Calculated properties

KTlAg$_2$I$_4$ (I222) by r2SCAN+rVV10 shifted to the HSE06 gap → refractive index along the a axis at 589 nm 2.40, refractive index n along [010] at λ = 589 nm 2.37, refractive index n$_c$ at 589 nm 2.22
EuSn$_2$I$_6$ (R$\bar{3}$m) by r2SCAN+rVV10 shifted to the HSE06 gap → refractive index for 589 nm light polarised normal to the c axis 2.38, refractive index n$_c$ at 589 nm 2.29
CsRb3K2Sb2 (P3m1) by r2SCAN+rVV10 shifted to the HSE06 gap → refractive index for 589 nm light polarised normal to the c axis 3.07, refractive index n$_c$ at 589 nm 3.17
Tl$_3$Bi$_2$ScS$_6$ (C2/m) by r2SCAN+rVV10 shifted to the HSE06 gap → refractive index n for 589 nm light polarised normal to (001) 3.88, refractive index n along [010] at λ = 589 nm 3.91, refractive index along the a axis at 589 nm 3.92
Ca$_2$NbMoO$_6$ (P2$_1$/c) by r2SCAN+U shifted to the HSE06 gap → refractive index at 589 nm in a direction 61° from the a axis 2.57, principal refractive index at 589 nm (axis inclined 26° to c) 2.59, refractive index n along [010] at λ = 589 nm 2.62
rubidium metaborate (RbBO$_2$) (R$\bar{3}$c) by r2SCAN shifted to the HSE06 gap → refractive index for 589 nm light polarised normal to the c axis 1.57, refractive index n$_c$ at 589 nm 1.50
Cs$_2$RbMgI$_5$ (Immm) by r2SCAN+rVV10 shifted to the HSE06 gap → refractive index along the a axis at 589 nm 1.86, refractive index n along [010] at λ = 589 nm 1.85, refractive index n$_c$ at 589 nm 1.87
K$_3$La$_2$ScSe$_6$ (C2/m) by r2SCAN+rVV10 shifted to the HSE06 gap → refractive index n for 589 nm light polarised normal to (001) 2.32, refractive index n along [010] at λ = 589 nm 2.52, refractive index along the a axis at 589 nm 2.52
CsNpO$_2$(CO$_3$) (P6$_3$/mmc) by r2SCAN shifted to the HSE06 gap → refractive index for 589 nm light polarised normal to the c axis 1.64, refractive index n$_c$ at 589 nm 1.77
gallium orthoarsenate (GaAsO$_4$) (I$\bar{4}$) by r2SCAN shifted to the HSE06 gap → refractive index for 589 nm light polarised normal to the c axis 1.62, refractive index n$_c$ at 589 nm 1.60
Ba$_6$Bi$_4$O (P4/mnc) by r2SCAN+rVV10 shifted to the HSE06 gap → refractive index for 589 nm light polarised normal to the c axis 3.07, refractive index n$_c$ at 589 nm 3.50
C15H11ClO2 (P-1) by r2SCAN+rVV10 shifted to the HSE06 gap → principal refractive index at 589 nm approximately along b* 1.62, refractive index at 589 nm in a direction 12° from the a axis 1.94, principal refractive index at 589 nm (axis inclined 17° to c) 2.09